Calculated properties

the study of doping limits (r²SCAN, against HSE06's band edges) run on AlSbO3 (R3m) finished: CBM energy minus n-type Fermi-level pinning energy = 1.32 eV, p-type dopability limit above the valence band edge = 1.66 eV
HSE06, as a correction to r²SCAN+rVV10 run on Zn2CdMgS4 (I-4, tetragonal), (102) surface, against: Si finished: ionization energy (HSE06) = 6.87 eV, HSE06 electron affinity = 3.60 eV
r²SCAN+rVV10 run on Ba2CuGa (R3m), (0001) surface finished: surface energy σ = 0.25 J m⁻²
r²SCAN+rVV10 run on Bi3Sn3Cu2La10 (P-62m, hexagonal) finished: maximum local moment m_max = 0.42 μ_B, magnetisation μ0M = 0.12 T, magnitude of the spin polarization at the Fermi level = 9 %
r2SCAN meta-GGA run on Mg(ClO4)2·2H2O (C2/m, monoclinic) finished: r2SCAN high-frequency relative permittivity = 2.25
r²SCAN+U run on Mn3BaO6 (P21/c, monoclinic) finished: rigidity modulus = 39 GPa, Young's modulus E = 102 GPa
r2SCAN meta-GGA run on V5Si3 (I4/mcm) finished: lowest E_f (antisite pair) = 2.71 eV
r²SCAN+rVV10 run on SnPd2Li4 (P1, triclinic) finished: theoretical density = 5.53 g/cm^3, signed distance to the hull of all other phases (positive above) = 33 meV per atom, E_coh per atom = 3.13 eV per atom, electronic density of states at the Fermi level N(EF) = 0.23 per eV per atom
r²SCAN+rVV10 run on TiGeO4 (Cmmm, orthorhombic) finished: theoretical density = 5.19 g/cm^3, signed distance to the hull of all other phases (positive above) = 12 meV per atom, E_coh per atom = 6.00 eV per atom
r2SCAN meta-GGA run on Ga4Be4Ir7Os (I4mm, tetragonal), nonmagnetic calculation finished: theoretical density = 15.44 g/cm^3, E_coh per atom = 5.73 eV per atom, electronic density of states at the Fermi level N(EF) = 0.309 per eV per atom
r2SCAN meta-GGA run on Fe4U3Ge4 (Immm, orthorhombic) finished: theoretical density = 10.49 g/cm^3, signed distance to the hull of all other phases (positive above) = 8 meV per atom, E_coh per atom = 4.88 eV per atom, electronic density of states at the Fermi level N(EF) = 0.88 per eV per atom
r2SCAN meta-GGA run on orthorhombic PtSi (Pnma), (210) surface finished: electron work function = 5.23 eV [experimental value: PtSi (Pnma): work function 5.4 eV (300 K)]
r2SCAN meta-GGA run on Bi2BeHf6 (P-62m, hexagonal) finished: cell volume per atom = 21.2 A^3/atom
r2SCAN meta-GGA run on Be3Nb3B (Fd-3m, cubic) finished: cell volume per atom = 12.8 A^3/atom
r2SCAN meta-GGA run on BaGe2 (Pnma) finished: magnetic moment per atom = 0.00 μ_B/atom
r2SCAN meta-GGA run on ZrCa2O4 (Pbam, orthorhombic), (111) surface finished: VBM depth below vacuum = 5.04 eV